Simulation summary

Q: What does DFT (r2SCAN) give for Sc₂ZrTiO (P4/mmm)?
A: The Sc–O nearest-neighbor distance is 2.18 Å, the Zr–O nearest-neighbor distance is 2.32 Å and the Zr–Ti nearest-neighbor distance is 3.09 Å.

Task: estimate the DFT (r2SCAN) result for Ca₂WO₅ (Pnma).
Answer: formation energy -2.93 eV/atom

Task: estimate the r²SCAN with spin–orbit coupling result for K3Ca2PaS6 (C2/m).
Answer: r2SCAN E_g w/ SOC 2.36 eV

Task: estimate the DFT (r2SCAN) result for Nb₂RuB₂ (P4/mnc).
Answer: real part ε_1 of the complex permittivity for 633 nm light 6.7 and imaginary part of the dielectric constant at a wavelength of 633 nm 22

Q: What does r²SCAN+rVV10 give for Rb₃Y₂TiTe₆ (C2/m)?
A: The EFG V_zz (Y) is 0.53 ×10²¹ V/m², the η_Q(Y) is 0.31, the EFG V_zz (Ti) is -7.70 ×10²¹ V/m², the η_Q(Ti) is 0.56, the absolute value of eQV_zz/h at the titanium nucleus is 46.0 MHz and the highest Ti NQR frequency is 9.54 MHz.

Task: estimate the DFT (r2SCAN) result for Hf₂Pt₂InSb (I4̄2d).
Answer: formation energy -1.04 eV/atom

Q: What does DFT (r2SCAN) give for Zr₄C₂Se (R3̄m)?
A: The unscreened Drude plasma energy is 2.15 eV, the minimum principal-axis bare plasma energy ħω_p,min is 0.95 eV, the lowest volume plasmon energy E_p is 18.95 eV, the solar absorptance at zero transmittance is 51 %, the luminous transmittance of a 10 nm thick film is 39 % and the spectral width of the hyperbolic regime is 0.00 eV.

Task: estimate the r²SCAN+rVV10 result for Tl₂SrCaBr₆ (R3).
Answer: average electron effective mass 1.30 m0

Q: What does DFT (r2SCAN) give for Nb₆VAu (Cmmm)?
A: The DOS at the Fermi level (SOC included) is 0.88 per eV per atom.

Task: estimate the DFT (r2SCAN) result for Cs₂(NH₃)H₂ (Cm).
Answer: average electron effective mass 1.20 m0

Task: estimate the DFT (r2SCAN) result for Mg₂ZrIn₄Sn (I4/mmm).
Answer: N(E_F) 0.52 per eV per atom

Q: What does r²SCAN+rVV10 give for C₆H₆CdINO₃ (P1̄)?
A: The average electron effective mass is 7.00 m0.